{"compound": "YHf2WRe5", "space_group": "Cmcm", "method": "r2SCAN meta-GGA", "density [g/cc]": 16.18, "energy relative to competing phases [meV atom⁻¹]": 16, "E_coh per atom [eV/atom]": 7.26, "N(EF) [per eV per atom]": 0.64}
{"compound": "CuZn2GaTe4", "space_group": "I-4", "method": "r2SCAN meta-GGA", "density [g/cc]": 5.75, "energy relative to competing phases [meV atom⁻¹]": 6, "E_coh per atom [eV/atom]": 2.79}
{"compound": "Ta2RhAu", "space_group": "P4/nmm", "method": "r2SCAN meta-GGA", "density [g/cc]": 16.51, "energy relative to competing phases [meV atom⁻¹]": 71, "E_coh per atom [eV/atom]": 6.47, "N(EF) [per eV per atom]": 0.82}
{"compound": "NaSc2Ti4Nb4N11", "space_group": "P-3m1", "method": "r2SCAN meta-GGA", "density [g/cc]": 5.95, "E_coh per atom [eV/atom]": 6.49, "N(EF) [per eV per atom]": 0.108}